Calculated properties

r²SCAN predicts that arsenic-site gold (AuAs) in CdAs2 [#98] (1-in-16 replacement) has an energy of substitution of 1.4 eV. LDA predicts that tin-site antimony (SbSn) in Sn3Ni10 [#176] (1-in-6 replacement) (remark: doubtful: it includes the strain energy of another functional's geometry) has an energy of substitution of 0.2 eV. r²SCAN predicts that silicon-site iron (FeSi) (site 3 of 3) in moissanite-6H (SiC) (1-in-24 replacement) has an energy of substitution of 3.8 eV. r²SCAN gives phosphorus-site germanium (GeP) (site 1 of 3) in Ga2In2P3Sb [#156] (1-in-12 replacement) (remark: doubtful) an energy of substitution of 1.2 eV. GGA-PBEsol gives niobium-site molybdenum (MoNb) (6-fold site) in Nb3B2 [#127] (1-in-18 replacement) an energy of substitution of 0.4 eV. BEEF-vdW gives rhodium-site palladium (PdRh) (site 2 of 4) in InRh8Ca3 [#160] (1-in-32 replacement) (remark: doubtful: it includes the strain energy of another functional's geometry) an energy of substitution of -0.4 eV. GGA-PBEsol predicts that rhodium-site platinum (PtRh) in Rh2Mg [#227] (1-in-16 replacement) has an energy of substitution of -0.7 eV. GGA-PBEsol predicts that Au substituting for Ni in La4Pt3Ni [Pmm2] (1 in 4) has an energy of substitution of -1.0 eV. HSE gives Si substituting for Ge in TiGeO4 [P21212] (1 in 8) (remark: doubtful: the cell isn't fully relaxed) an energy of substitution of -2.8 eV. SCAN+rVV10 gives tellurium-site bismuth (BiTe) (next to 1 Cd and 3 Hg) in HgCd3S2Te2 [#160] (1-in-8 replacement) (remark: doubtful: it includes the strain energy of another functional's geometry) an energy of substitution of 1.1 eV. GGA-PBEsol predicts that Zn substituting for In (site 1 of 6) in In6AlP6As [R3m] (1 in 18) (remark: doubtful: it relaxed to a cell whose proportions differ from the given one's by over 8%) has an energy of substitution of 0.5 eV. GGA-PBEsol gives sodium-site strontium (SrNa) in CrLi2NaO4 [#121] (1-in-4 replacement) an energy of substitution of -2.0 eV. GGA-PBEsol gives iron-site copper (CuFe) (site 1 of 2) in NiFe3 [#139] (1-in-27 replacement) an energy of substitution of -0.1 eV. r²SCAN predicts that oxygen-site phosphorus (PO) in Fe3O4 [#141] (1-in-16 replacement) (remark: doubtful) has an energy of substitution of 4.9 eV. r2SCAN+rVV10 gives In substituting for Ti (site 1 of 2) in NbTi2Si3C6 [P3m1] (1 in 6) an energy of substitution of 2.3 eV. BEEF-vdW gives aluminum-site germanium (GeAl) in Al2Co [#123] (1-in-16 replacement) (remark: doubtful: it includes the strain energy of another functional's geometry) an energy of substitution of 0.6 eV. MACE-MPA-0 (machine-learned potential) predicts that potassium-site barium (BaK) in RhNaK2H6 [#164] (1-in-12 replacement) has an energy of substitution of -0.9 eV. MACE-MPA-0 (machine-learned potential) gives tantalum-site scandium (ScTa) (next to 2 Ag, 7 Al, 3 Cu and 4 Ta) in Al2CuAgTa2 [#6] (1-in-12 replacement) an energy of substitution of -0.4 eV. r²SCAN gives zinc-site copper (CuZn) in Zn2PtCo [#225] (1-in-16 replacement) (remark: doubtful) an energy of substitution of -1.4 eV. r2SCAN+D3(BJ)-ATM gives tin-site niobium (NbSn) in SnZrSe4 [#82] (1-in-5 replacement) an energy of substitution of -0.4 eV. r²SCAN gives iodine-site sulfur (SI) (site 2 of 2) in GaNa2I3 [#71] (1-in-27 replacement) an energy of substitution of 1.3 eV. r²SCAN gives silicon-site iron (FeSi) in CsCl-type CoSi (1-in-16 replacement) an energy of substitution of -0.6 eV. r²SCAN predicts that palladium-site zinc (ZnPd) in Au4Pd2Ca [#139] (1-in-8 replacement) has an energy of substitution of -0.6 eV. r²SCAN gives Te substituting for Se (next to 2 Mo and 1 Sn) in a sheet of SnMoSe4 (1 in 24) an energy of substitution of 0.5 eV.